compound; space group; system; method; remark; relaxed ΔW_sep per B atom (bulk-to-surface E_seg, negative if embrittling) [eV]; relaxed (W_sep − W_sep,pure)/W_sep,pure [%]; relaxed cleavage energy (sum over both faces) [J m⁻²]
hexagonal AlN; No. 186; (101̄0) cleavage through a layer of substitutional B on Al sites, B4 structure, planar density of boron atoms 1.62/nm², equivalent to 1 in 4 primitive cells of the plane, zero net cell charge, atomic layers 1.79 Å apart at the cleavage plane, each half ending in Al and N; r²SCAN+rVV10 on r²SCAN geometries; "not checked against measurements; may depend on the slab's thickness"; -2.37; -11.7; 4.62